| compound | case | functional | remark | static electronic polarizability (αxx + αyy + αzz)/3 [Å^3] |
|---|---|---|---|---|
| gaseous MgPhCl | name: chloro(phenyl)magnesium | ωB97M-V without VV10//ωB97X-D3(BJ) | not checked against measurements | 16.1 |
| gaseous TiEt4 | name: tetraethyltitanium | ωB97M-V without VV10//ωB97X-D3(BJ) | not checked against measurements | 21.8 |